When the (10-13) facet of wurtzite AlAs is calculated with r²SCAN, the surface energy γ is 0.97 J/m2. When La2Nb2O12SrW (C2/c, No. 15) (temperature: 600) is calculated with Boltzmann equation in the hybrid HSE06, the mean relative phonon linewidth at 600 K (BTE, HSE06) is 8.11 %.